Simulation summary

Ba3ScInN4 [C2/c] / r²SCAN+rVV10 / max. atomic moment: 0.21 Bohr magnetons / saturation magnetization: 0.00 T / Fermi-level spin polarization magnitude: 0.00 % / energy of the lowest non-ferromagnetic order relative to the ferromagnetic state: -30 meV per magnetic atom
TaFe2As3 [C2/m, monoclinic] / r²SCAN+rVV10 / max. atomic moment: 2.72 Bohr magnetons / saturation magnetization: 0.63 T / Fermi-level spin polarization magnitude: 35 % / energy of the lowest non-ferromagnetic order relative to the ferromagnetic state: 16 meV per magnetic atom